First-principles data

[r2SCAN+rVV10] β-Si3N4(0001) with 6.0 NH2 and 6.0 NH per nm², band of the N-H stretch of hydrogen-bonded NH bonded to two Si (mixed with the N-H stretch of weakly hydrogen-bonded NH bonded to two Si; one mode per cell) at the reacting site after the step Mo(CO)6 → Mo(CO)5* + CO, 1.5 nm² cell (remark: such values missed their lab check in r2SCAN+rVV10; the product may have lower forms; rough for a hydrogen-bonded group): anharmonic wavenumber (Morse estimate) = 3304 cm-1
[r2SCAN+rVV10] a-SiO2 (4.1 OH/nm²), band of the O-H stretch of hydrogen-bonded OH bonded to Si (the higher in wavenumber of 2 such; one mode per cell) at the reacting site after the step O-H* + SiH3(NiPr2) → O-SiH3* + HNiPr2, 1.5 nm² cell (remark: such values missed their lab check in r2SCAN+rVV10; one small patch, and a learned potential made the glass; the product may have lower forms; rough for a hydrogen-bonded group): anharmonic wavenumber (Morse estimate) = 3383 cm-1
[r2SCAN+rVV10] hydroxylated α-Al2O3(0001), with 15.3 bridging OH per nm², band of the O-H stretch of hydrogen-bonded OH bonded to two Al (one mode per cell) at the reacting site before the step O-H* + SiMe3(NMe2) → O-SiMe3* + HNMe2, 1.4 nm² cell (remark: such values missed their lab check in r2SCAN+rVV10; rough for a hydrogen-bonded group): anharmonic wavenumber (Morse estimate) = 3376 cm-1